1. Au2CuIn (No. 123): hybrid DFT (HSE06) (remark: doubtful: it includes the strain energy of another functional's geometry) structural energy difference relative to the Pmmn form 34.26 meV/atom
2. Sc2Fe7 (No. 12): DFT (r2SCAN) (remark: doubtful: it includes the strain energy of another functional's geometry) formation energy from the elements -0.06 eV per atom
3. Sc2FeGa4Ge2 (No. 139): MACE-MPA-0 (machine-learned potential) second-order elastic constant C44 35.40 GPa, Poisson's ratio νH in the Hill approximation 0.290, polycrystalline longitudinal elastic wave velocity vl 4.921 km s⁻¹, transverse sound velocity vt of the polycrystalline aggregate 2.675 km s⁻¹, ΘD (elastic) 342.4 K
4. orthorhombic dibismuth triselenide (No. 62), ε_biax = -0.75% in the (001) plane: DFT (r2SCAN) longest Se–neighbour distance in the first coordination sphere 3.208 Å, perpendicular strain ε⊥ along the (001) normal 0.489 %